Y2ZrO5 [C2/m], temperature: 300 by Boltzmann equation in r²SCAN => lattice thermal conductivity (κ_xx + κ_yy + κ_zz)/3 at 300 K (r2SCAN, BTE) 3.65 W m⁻¹ K⁻¹, lattice thermal conductivity along the least conductive direction at 300 K (r2SCAN) 2.79 W m⁻¹ K⁻¹, κ_ph anisotropy (most conductive over least conductive direction) at T = 300 K in r2SCAN 1.65, mean relative phonon linewidth at 300 K (r2SCAN) 3.5 %, r2SCAN BTE coherent share of κ_lat at 300 K 16.05 %